DFT results

At the PET-MAD-S 1.6 (machine-learned potential) level, HZO [P-4m2] (under biaxial strain of -2.25% in the (001) plane) shows a strain energy of 21.55 meV/atom and an average in-plane stress (tensile positive) of -14.12 GPa.
According to AM05+SOC, Ni4SiGe3 [Pm] (+2.4% shear strain between [001] and [010]) has a density of states within about 0.2 eV of the Fermi energy of 0.291 states/eV per atom.